- monoclinic RbKFe2Se4 in C2, no. 5, P dopant on a Se site (P_Se) (5-fold site), 1 in every 16 substituted: GGA-PBEsol net μ_spin per cell 1 μ_B, maximum spin magnetic moment on a single atom 2.718 μ_B
- SiS2-type BeBr2, Se dopant on a Br site (Se_Br), with 5% selenium: r2SCAN+rVV10 net μ_spin per cell 1 μ_B, maximum spin magnetic moment on a single atom 0.517 μ_B
- antifluorite Mg2Ge, Rh dopant on a Mg site (Rh_Mg), with 6.25% rhodium: GAM (remark: doubtful) net μ_spin per cell 0.181 μ_B, maximum spin magnetic moment on a single atom 0.061 μ_B
- rhombohedral RbCrC2O6 in R-3, no. 148, Ge dopant on a C site (Ge_C), 1 in every 8 substituted: r²SCAN net μ_spin per cell 12 μ_B, maximum spin magnetic moment on a single atom 2.622 μ_B
- trigonal In2Al4N5As in P3m1, no. 156, neutral In vacancy (V_In) (site 1 of 2), supercell size: 48 atoms: BEEF-vdW (remark: doubtful: the moment doesn't fit the electron count, so bands are partly filled on this k-mesh) net μ_spin per cell 1.243 μ_B, maximum spin magnetic moment on a single atom 0.299 μ_B
- orthorhombic Sr4TiCoO8 in Cmmm, no. 65, S dopant on an O site (S_O) (next to 1 Co), 1 in every 16 substituted: r2SCAN+rVV10 net μ_spin per cell 2 μ_B, maximum spin magnetic moment on a single atom 0.823 μ_B
- InGaZnO4 in R3m, neutral N interstitial, 28-atom cell: GGA-PBEsol net μ_spin per cell 1.026 μ_B, maximum spin magnetic moment on a single atom 0.344 μ_B
- orthorhombic Cd3ZnSn2O8 in Imm2, no. 44, neutral Cd-on-Sn antisite defect (Cd_Sn), supercell size: 28 atoms: vdW-DF2 net μ_spin per cell 1.982 μ_B, maximum spin magnetic moment on a single atom 0.286 μ_B
- γ-GaSe, Rh dopant on a Ga site (Rh_Ga) (site 1 of 2), 1 in every 14 substituted: AK13 net μ_spin per cell 2 μ_B, maximum spin magnetic moment on a single atom 1.106 μ_B
- alpha-Sr2VO4 in I4/mmm, no. 139, Bi dopant on a Sr site (Bi_Sr), 1 in every 10 substituted: HSE net μ_spin per cell 6 μ_B, maximum spin magnetic moment on a single atom 1.389 μ_B
- tetragonal MgC2 in P4_2/mnm, no. 136, Au dopant on a Mg site (Au_Mg), with 12.5% gold: LAK net μ_spin per cell 1 μ_B, maximum spin magnetic moment on a single atom 0.460 μ_B
- triclinic KTiPSe5 in P-1, no. 2, neutral K self-interstitial (K_i), supercell size: 32 atoms: TASK net μ_spin per cell 1 μ_B, maximum spin magnetic moment on a single atom 0.581 μ_B
- spinel Ni2GeO4, Br dopant on an O site (Br_O), 1 in every 16 substituted: PBEsol+SOC net μ_spin per cell 15.02 μ_B, maximum spin magnetic moment on a single atom 1.531 μ_B, highest atom-resolved orbital moment m_L in absolute value 0.149 μ_B
- orthorhombic In5GaP5As in Pmm2, no. 25, neutral P vacancy (V_P) (site 4 of 5), supercell size: 24 atoms: WC (remark: doubtful: the moment doesn't fit the electron count, so bands are partly filled on this k-mesh) net μ_spin per cell 0.679 μ_B, maximum spin magnetic moment on a single atom 0.128 μ_B
- In7AlP4As4 in Cmm2, neutral P vacancy (next to 4 In), 32-atom cell: LDA (remark: doubtful) net μ_spin per cell 0.400 μ_B, maximum spin magnetic moment on a single atom 0.041 μ_B
- Mg3Cd3S2Se4 in P3m1, As substituting for S (next to 4 Mg), 1 in 8: WC net μ_spin per cell 1 μ_B, maximum spin magnetic moment on a single atom 0.532 μ_B
- tetragonal SnCr2Te4 in I4_1/amd, no. 141, neutral Te-on-Cr antisite defect (Te_Cr), supercell size: 28 atoms: r2SCAN+rVV10 net μ_spin per cell 22 μ_B, maximum spin magnetic moment on a single atom 3.524 μ_B
- monoclinic Si2C3 in Cm, no. 8, F dopant on a C site (F_C) (site 6 of 6), 1 in every 30 substituted: GGA-PBEsol net μ_spin per cell 1 μ_B, maximum spin magnetic moment on a single atom 0.236 μ_B
- trigonal BaMnPtO6 in P312, no. 149, neutral O vacancy (V_O), supercell size: 27 atoms: TASK net μ_spin per cell 4.996 μ_B, maximum spin magnetic moment on a single atom 2.920 μ_B
- cubic diamond (C), substitutional Ga (Ga_C), 1 in every 54 substituted: r²SCAN (remark: doubtful: the moment doesn't fit the electron count, so bands are partly filled on this k-mesh) net μ_spin per cell 0.776 μ_B, maximum spin magnetic moment on a single atom 0.135 μ_B
- alpha-PbO2-type SnO2, Lu dopant on a Sn site (Lu_Sn), with 25% lutetium: mBJ net μ_spin per cell 1 μ_B, maximum spin magnetic moment on a single atom 0.444 μ_B
- tetragonal Ag2ZnSiTe4 in I-4, no. 82, I dopant on a Te site (I_Te), 1 in every 20 substituted: AM05 (remark: doubtful: the moment doesn't fit the electron count, so bands are partly filled on this k-mesh) net μ_spin per cell 0.750 μ_B, maximum spin magnetic moment on a single atom 0.145 μ_B
- akimotoite (MgSiO3) in R-3, no. 148, Cr dopant on a Si site (Cr_Si), 1 in every 8 substituted: GGA-PBEsol net μ_spin per cell 2 μ_B, maximum spin magnetic moment on a single atom 1.706 μ_B
- orthorhombic MgH2OCl2 in Pnma, no. 62, Se dopant on a Cl site (Se_Cl) (4-fold site), with 12.5% selenium: v2-sregTM (remark: doubtful: the moment doesn't fit the electron count, so bands are partly filled on this k-mesh) net μ_spin per cell 0.676 μ_B, maximum spin magnetic moment on a single atom 0.374 μ_B